With r2SCAN+rVV10, we obtain for NpSeBr9 in P21/m, monoclinic a magnetic moment of 0.18 μB/atom.

Calculations on Zn3ZrMg in Cmcm, orthorhombic with r2SCAN meta-GGA yield an electrons per atom (filled shells, Zr 4d) of 3.7, a band centre from the Fermi level (filled shells, Zr 4d) of -1.80 eV, an electrons per atom (filled shells, Zn 3d) of 10 and a band centre from the Fermi level (filled shells, Zn 3d) of -7.45 eV.

Calculations on VCl3·6H2O in P21/c, monoclinic with r2SCAN+U+rVV10 yield a mean Bader basin volume (V) of 8.4 Å³, a mean Bader basin volume (O) of 16.8 Å³, a mean Bader basin volume (H) of 1.8 Å³ and a mean Bader basin volume (Cl) of 32.9 Å³.

Calculations on the 119Sn Mössbauer effect in SnIr3La2 in R-3m, rhombohedral with r2SCAN meta-GGA yield an isomer shift against CaSnO3 or SnO2 (Sn) of 1.40 mm/s, a quadrupole splitting (Sn) of 0.30 mm/s, a field gradient Vzz (Sn) of -3.64 ×10²¹ V/m² and a field gradient's asymmetry (Sn) of 0.00.

Calculations on Fe8MnHf3 in R3m, rhombohedral with r2SCAN meta-GGA yield an electrons per atom (filled shells, Hf 5d) of 3.2, a band centre from the Fermi level (filled shells, Hf 5d) of -2.34 eV, an electrons per atom (filled shells, Mn 3d) of 5.6, a band centre from the Fermi level (filled shells, Mn 3d) of -2.22 eV, an electrons per atom (filled shells, Fe 3d) of 6.8 and a band centre from the Fermi level (filled shells, Fe 3d) of -2.35 eV.

With r2SCAN+rVV10, we obtain for BaIr2F12 in P-1 a volume of 13.6 Å³/atom.

With r2SCAN meta-GGA, we obtain for VCoNi2 in I-4m2 a mean Bader basin volume (V) of 9.2 Å³, a mean Bader basin volume (Co) of 11.5 Å³ and a mean Bader basin volume (Ni) of 11.6 Å³.

Calculations on Sn3Pd2CoMg3 in P-62m, hexagonal with r2SCAN meta-GGA yield a mean Bader basin volume (Mg) of 6.1 Å³, a mean Bader basin volume (Co) of 16.6 Å³, a mean Bader basin volume (Pd) of 26.7 Å³ and a mean Bader basin volume (Sn) of 24.7 Å³.

With r2SCAN meta-GGA, we obtain for Ga2Cu2MgCa in P-3m1, trigonal a volume of 18.2 Å³/atom.

With r2SCAN meta-GGA, we obtain for Zr3VRu4 in P4/mmm a field gradient Vzz (V) of -4.81 ×10²¹ V/m², a field gradient's asymmetry (V) of 0.08, a quadrupole coupling size (V) of 6.05 MHz and a highest NQR line (V) of 1.30 MHz.

With r2SCAN+rVV10, we obtain for K2BaCdBiSb in Pmc21 a quadrupole coupling size (Sb) of 313 MHz and a highest NQR line (Sb) of 83.8 MHz.

With r2SCAN meta-GGA, we obtain for In3AgSr3 in C2/m, monoclinic a resistivity times mean free path along worst axis of 70.0 ×10⁻¹⁶ Ω m².

Calculations on HgC4N2H4Cl2 in C2/m, monoclinic with r2SCAN+rVV10 yield an electron mass within layers of 2.4 m_e, an electron density of states mass of 1.9 m_e, an effective density of conduction states at 300 K of 6.4e+19 per cm³, a distance to the next conduction band of 1.07 eV, a hole mass of 1.7 m_e and a hole mass within layers of 1.3 m_e.

Calculations on Tl3CsBr4 in Cmmm, orthorhombic with r2SCAN+rVV10 shifted to the HSE06 gap yield a refractive index at long wavelengths of 2.02, an electronic permittivity of 4.09, a refractive index at 589 nm of 2.11, a birefringence at long wavelengths of 0.006, a birefringence at 589 nm of 0.007 and a Abbe number of 15.

With r2SCAN+rVV10, we obtain for Bi2Te2S in R3m, rhombohedral a mean Bader basin volume (Bi) of 25.8 Å³, a mean Bader basin volume (Te) of 38.2 Å³ and a mean Bader basin volume (S) of 30.5 Å³.

Calculations on Co2(OH)3Br in C2/m with r2SCAN+U shifted to the HSE06 gap yield a refractive index at 589 nm (at 49° from c) of 1.80, a refractive index at 589 nm (along b) of 1.80 and a refractive index at 589 nm (at 21° from a) of 1.83.

Calculations on CsPr(SO4)2 (cesium praseodymium sulfate) in Pnna, orthorhombic with r2SCAN shifted to the HSE06 gap yield a refractive index at 589 nm (along a) of 1.66, a refractive index at 589 nm (along b) of 1.63 and a refractive index at 589 nm (along c) of 1.67.

With r2SCAN+U shifted to the HSE06 gap, we obtain for MoIn2SbO8 in Cmmm, orthorhombic a refractive index at 589 nm (along a) of 2.43, a refractive index at 589 nm (along b) of 2.12 and a refractive index at 589 nm (along c) of 2.41.

With r2SCAN meta-GGA, we obtain for Cu3MnLa2Ge4 in P-4m2, tetragonal a magnetic moment of 0.40 μB/atom.

With r2SCAN+rVV10, we obtain for C12H24Br8Fe2N24Zn in P-3, trigonal a field gradient Vzz (Zn) of 0.55 ×10²¹ V/m², a field gradient's asymmetry (Zn) of 0.00, a quadrupole coupling size (Zn) of 1.63 MHz, a highest NQR line (Zn) of 0.488 MHz, a field gradient Vzz (Fe) of -0.95 ×10²¹ V/m² and a field gradient's asymmetry (Fe) of 0.00.

Calculations on LaH2At in Pmmn, orthorhombic with r2SCAN meta-GGA yield an electron density of states mass of 1.4 m_e, an effective density of conduction states at 300 K of 4.1e+19 per cm³, a distance to the next conduction band of 0.00 eV, a hole mass of 0.69 m_e, a hole density of states mass of 1.1 m_e and an effective density of valence states at 300 K of 2.8e+19 per cm³.

With r2SCAN+rVV10, we obtain for Pb2TlCl6 in P42/mnm, tetragonal an electrons per atom (filled shells, Tl 6s) of 1.5, a band centre from the Fermi level (filled shells, Tl 6s) of -4.42 eV, an electrons per atom (filled shells, Tl 6p) of 1.0, an electrons per atom (filled shells, Pb 6s) of 2.0, a band centre from the Fermi level (filled shells, Pb 6s) of -6.83 eV and an electrons per atom (filled shells, Pb 6p) of 1.2.

With r2SCAN meta-GGA, we obtain for half-Heusler BiPtHo an elastic constant (C11) of 163 GPa, an elastic constant (C12) of 70.0 GPa and an elastic constant (C44) of 48.1 GPa.

Calculations on Sn2MgCe in I-42m, tetragonal with r2SCAN meta-GGA yield a plasma frequency of 1.68 eV, a rms Fermi velocity of 3.62 ×10⁵ m/s, a resistivity times mean free path of 66.1 ×10⁻¹⁶ Ω m², a lowest plasma frequency of 1.39 eV, a highest plasma frequency of 1.80 eV and a resistivity times mean free path along best axis of 58.9 ×10⁻¹⁶ Ω m².

Calculations on Nb2CoCa2O8 in C2/c, monoclinic with r2SCAN+U shifted to the HSE06 gap yield a refractive index at long wavelengths of 2.10, an electronic permittivity of 4.43, a refractive index at 589 nm of 2.16, a birefringence at long wavelengths of 0.059, a birefringence at 589 nm of 0.064 and a Abbe number of 27.

Calculations on Ti3VGa2 in Cmmm with r2SCAN meta-GGA yield an electrons per atom (filled shells, Ga 4p) of 2.6 and a band centre from the Fermi level (filled shells, Ga 4p) of -2.60 eV.

Calculations on the 99Ru Mössbauer spectrum of TmRu4B4 in I41/acd with r2SCAN meta-GGA yield an isomer shift against Ru metal (Ru) of -0.21 mm/s, a quadrupole coupling (Ru) of -0.44 mm/s, a field gradient Vzz (Ru) of -5.73 ×10²¹ V/m² and a field gradient's asymmetry (Ru) of 0.85.

Calculations on Mg14BiSb in P-6m2 with r2SCAN meta-GGA yield a formation energy of -0.05 eV/atom.

With r2SCAN meta-GGA, we obtain for AuSbAs2 in C2/m, monoclinic a mean Bader basin volume (Au) of 23.1 Å³, a mean Bader basin volume (Sb) of 23.6 Å³ and a mean Bader basin volume (As) of 21.7 Å³.

With r2SCAN meta-GGA, we obtain for Rb4H4Te2O10·10H2O in P-1, triclinic a field gradient Vzz (Te) of 13.1 ×10²¹ V/m² and a field gradient's asymmetry (Te) of 0.47.

Calculations on PuScLiCl6 in P-31c, trigonal with r2SCAN+rVV10 yield a formation energy of -2.35 eV/atom.

With r2SCAN meta-GGA, we obtain for Bi3Ga2Au4 in C2/m, monoclinic an elastic constant (C46) of 6.1 GPa.